DFT results

## MgBePb2As4 (magnesium beryllium lead arsenide) (I-4, tetragonal)
SOGGA11 results
remark: without LO-TO splitting
ω_max(Γ): 526 cm⁻¹

## Nb-Ta-Zn compound Nb6TaZn (I4/mmm, tetragonal)
PET-OMat-S (machine-learned potential) results
remark: without LO-TO splitting
ω_max(Γ): 210 cm⁻¹

## ScCd3AlO6 (scandium cadmium aluminum oxide) (R3m, rhombohedral), at 16 GPa
r²SCAN results
remark: without LO-TO splitting
ω_max(Γ): 789 cm⁻¹

## B2PAs (P-4m2), +1.5% biaxial strain in the (100) plane
PBEsol results
remark: without LO-TO splitting
ω_max(Γ): 746 cm⁻¹

## Cs4BeAs2 (cesium beryllium arsenide) (R-3m, rhombohedral)
BEEF-vdW results
remark: without LO-TO splitting
ω_max(Γ): 733 cm⁻¹

## BaTiAs2 (P63/mmc), +3.6% biaxial strain in the (0001) plane, other dimensions held
PBEsol results
remark: without LO-TO splitting
ω_max(Γ): 228 cm⁻¹

## HISSr (P6_3mc, hexagonal)
PBEsol results
remark: without LO-TO splitting
ω_max(Γ): 2582 cm⁻¹

## MnNi2CuN (P4/mmm)
HSE06 results
remark: not the ground state; without LO-TO splitting
ω_max(Γ): 671 cm⁻¹

## magnesium boronitride (P6_3/m, hexagonal), at 12 GPa
PBEsol results
remark: without LO-TO splitting
ω_max(Γ): 1072 cm⁻¹

## MoS3TeV (P3m1, trigonal)
rVV10 results
remark: without LO-TO splitting
ω_max(Γ): 425 cm⁻¹

## GeSiTa (P3_212, trigonal)
HSE06 results
remark: without LO-TO splitting
ω_max(Γ): 369 cm⁻¹

## SrLiSb (strontium lithium antimonide) (P-6m2, hexagonal), on the lattice of SrLiBi
PET-OMat-S (machine-learned potential) results
remark: without LO-TO splitting
ω_max(Γ): 335 cm⁻¹

## NaSrSeCl (R3m)
PET-OMat-S (machine-learned potential) results
remark: without LO-TO splitting
ω_max(Γ): 174 cm⁻¹

## BrF3Sn2 (Cmcm, orthorhombic)
rVV10 results
remark: without LO-TO splitting
ω_max(Γ): 395 cm⁻¹

## Ag4Al3 (Immm), +2% biaxial strain in the (001) plane, other dimensions held
PET-MAD-S 1.6 (machine-learned potential) results
remark: without LO-TO splitting
ω_max(Γ): 257 cm⁻¹

## SrBi2HfO6 (strontium bismuth hafnium oxide) (R3, rhombohedral), at 9 GPa
HSE06 results
remark: without LO-TO splitting
ω_max(Γ): 673 cm⁻¹

## Mn3ZnC (Pm-3m)
PBEsol results
remark: without LO-TO splitting
ω_max(Γ): 750 cm⁻¹

## MgCd3Zn3S7 (magnesium cadmium zinc sulfide) (R3m, rhombohedral)
PBEsol results
remark: without LO-TO splitting
ω_max(Γ): 390 cm⁻¹

## ordered In0.5Ga0.25Al0.25Sb0.75As0.25 (P1, triclinic), -1% biaxial strain in the (001) plane
r²SCAN results
remark: without LO-TO splitting
ω_max(Γ): 332 cm⁻¹

## Rh-Co-Ni compound Rh2Co3Ni (C2/m, monoclinic)
HSE06 results
remark: without LO-TO splitting
ω_max(Γ): 275 cm⁻¹

## Br6CsI (R-3m, rhombohedral), on the lattice of CsICl6
PBEsol results
remark: without LO-TO splitting
ω_max(Γ): 190 cm⁻¹

## Sc3Al4Ge2 (scandium aluminum germanide) (P-62m, hexagonal)
PBEsol results
remark: without LO-TO splitting
ω_max(Γ): 363 cm⁻¹

## CaTiCu2Ge (I-4m2)
HSE06 results
remark: without LO-TO splitting
ω_max(Γ): 249 cm⁻¹

## ordered Cd0.5Hg0.5Te (P-4m2, tetragonal)
r²SCAN results
remark: without LO-TO splitting
ω_max(Γ): 142 cm⁻¹